Computed values

rhombohedral MgSnO3 [R3c, No. 161] / PET-OMAD-S (machine-learned potential) / bulk modulus K: 160 GPa
cubic Mn2OsSi [F-43m, No. 216] / PET-OMat-S (machine-learned potential) (remark: not the ground state) / lowest zone-center optical phonon frequency (negative if imaginary): 225.4 cm-1
monoclinic Y2Fe2CSi2 [C2/m, No. 12] / HSE06 (remark: without LO-TO splitting) / maximum zone-center phonon frequency (no LO-TO splitting): 848 cm-1
α-NaAlO2 / WC / cell volume per atom: 9.5 Å^3/atom